DFT results

glassy LaAlO3, one H2 molecule, at one cell's bottleneck, in a ring of 1 Al, 3 La and 4 O atoms, centred 1.83 Å from the nearest atom of the undisturbed glass, closest contact H to O 1.89 Å by r2SCAN on r2SCAN+rVV10 geometries (remark: not checked against measurements; a learned potential made the glass; for the intact gas, which may also react with the glass; a lower path may be missing) → barrier to permeation (highest point of the easiest path through the glass, relative to the free gas) 1.46 eV
CdF2 bulk phase (Fm-3m), etch reaction CdF2(s) + C2H6(g) → CdF(C2H5)(g) + HF(g) by HSE06-D3(BJ)//r2SCAN+rVV10 (remark: only r2SCAN+rVV10 has a lab check's verdict) → overall reaction energy per atom removed 3.39 eV
cubic Cu (Fm-3m, no. 225), decohesion at a (100) layer of silicon atoms substituting for copper, 1 Si per 4 primitive in-plane unit cells (planar density 3.92 × 10¹⁴ cm⁻²), electrically neutral cell, fracture plane between layers initially 1.79 Å apart by PBEsol on rescaled r2SCAN geometries (remark: the same calculation in r2SCAN missed its lab check) → change in the relaxed work of separation per Si atom (its segregation energy from the crystal to the new surface, negative if it embrittles) -0.24 eV, relative change in the relaxed work of separation (from the pure crystal's) -4.2 %
a-InGaZnO (In:Ga:Zn = 3:1:1), O atom (bonded to 2 In and 1 Zn; 2.89 Å from the defect) at an O vacancy holding one H (charge +1; as H on metal; the missing O was bonded to 3 In and 1 Zn; nearest metals In at 2.1 Å, In at 2.2 Å, Zn at 2.2 Å, In at 2.4 Å and Ga at 2.9 Å) by DFT-r2SCAN (remark: such values missed their lab check; a learned potential made the glass) → quadrupole coupling C_Q of ¹⁷O 5.64 MHz, field-gradient asymmetry η 0.49
hydrogen-terminated silicon (111) surface (one H per topmost atom) after uptake of 0.9 HCl per square nanometer, recoil ejection of H from the surface, single recoil event of 3.593 eV, outermost H knocked outward at 0° to the surface normal, 1 H-Si bond to the substrate, 1.15 nm² supercell at 0 K by r2SCAN molecular dynamics → kinetic energy of the H along the normal (at 2.18 fs) 2.47 eV, kinetic energy of the H along the normal (at 5.1 fs) 1.07 eV, kinetic energy of the H along the normal (at 9.62 fs) 0.47 eV, kinetic energy of the H along the normal (at 15.06 fs) 0.25 eV
exit-channel complex of the gas-phase SiBr3CH3 + Al(CH3)3 → SiBr2(CH3)2 + Al(CH3)2Br ligand exchange, singlet state by ωB97X-D3(BJ) → Al-Br distance (bond that the reaction forms) 2.31 Å, Al-Br Mayer bond order (bond that the reaction forms) 0.97
amorphous indium gallium oxide with an atomic In:Ga ratio of 2:1, O atom (neighbours In at 2.07 Å (which has 5 O), In at 2.07 Å (5 O), In at 2.09 Å (6 O)), pristine structure from quench run 6 by LAK ΔSCF on r2SCAN geometries (remark: not checked against measurements; a learned potential made the glass) → core-level O 1s binding-energy shift (relative to its element's mean in the defect-free film) -0.45 eV
a-InGaZnO (In:Ga:Zn = 1:4:1), O atom (bonded to 2 Ga and 1 Zn; 3.05 Å from the defect) at interstitial H (charge +1; as a hydroxyl; nearest metals Zn at 2.5 Å, Ga at 2.5 Å, Ga at 2.6 Å, Zn at 2.6 Å and Ga at 2.7 Å) by DFT-r2SCAN (remark: not checked against measurements; a learned potential made the glass; without the cell's charged background, about 0.2 eV higher per unit of positive charge; with the core hole its sign may differ) → initial-state O 1s binding-energy shift (relative to its element's mean in the defect-free film) -0.34 eV, initial-state O 1s binding-energy shift (relative to the same atom without the defect) 0.04 eV